Crystal; Case; Method; Remark; Work function [eV]
Mo3TaS4Se4; sheet; r²SCAN+SOC; doubtful; 5.57